| compound | case | functional | result |
|---|---|---|---|
| Sr-doped polar orthorhombic ZrO2 (Pca2₁) with Sr on 6.25% of cation sites and charge-compensating vacancies on 3.12% of O sites | (111) layer biaxially strained by 0%, one Zr30Sr2O62 quasirandom cell, no configurational averaging | r²SCAN+rVV10 | mean Born effective charge of Sr 2.64 e; mean Born effective charge of Zr 5.32 e; mean Born effective charge of O -2.66 e |
| Sr-doped polar orthorhombic HfO2 (Pca2₁) with Sr on 3.12% of cation sites and charge-compensating vacancies on 1.56% of O sites | (111) layer biaxially strained by -2%, one Hf31SrO63 quasirandom cell, no configurational averaging | r²SCAN+rVV10 | mean Born effective charge of Sr 2.67 e; mean Born effective charge of Hf 5.17 e; mean Born effective charge of O -2.59 e |
| Sr-doped polar orthorhombic HfO2 (Pca2₁) with Sr on 6.25% of cation sites and charge-compensating vacancies on 3.12% of O sites | (001) layer biaxially strained by -2%, one Hf30Sr2O62 quasirandom cell, no configurational averaging | r²SCAN+rVV10 | mean Born effective charge of Sr 2.67 e; mean Born effective charge of Hf 5.15 e; mean Born effective charge of O -2.58 e |
| Sr-doped m-Hf0.5Zr0.5O2 (P21/c), 3.12 cat% Sr, with 1.56% compensating O vacancies | 0% biaxial strain relative to the polar phase's (001) plane, lowest-energy orientation for this phase, one Zr16Hf15SrO63 SQS cell | r²SCAN+rVV10 | mean Born effective charge of Sr 2.67 e; mean Born effective charge of Hf 5.16 e; mean Born effective charge of Zr 5.23 e; mean Born effective charge of O -2.60 e |